First-principles data

Calculations on a top Hf atom (originally bonded to 5 F and 1 O) carrying 1 TMEDA (TMEDA = tetramethylethylenediamine) on non-crystalline HfO2 with 6.7 F atoms per square nanometre (A = 1.19 nm² per surface cell) with r2SCAN+rVV10 (remark: a state may be metastable; one patch of a glass that a learned potential made; the surface is metastable, as it has a lower form) yield a net Bader charge on the Hf atom of 2.73 e, an overall QTAIM (Bader) charge of the ligands of 0.23 e, an outward relaxation of the Hf atom of 0.10 Å, a shortest bond length between the Hf atom and the surface of 1.92 Å and a remaining surface coordination of the Hf atom, ligands excluded of 5.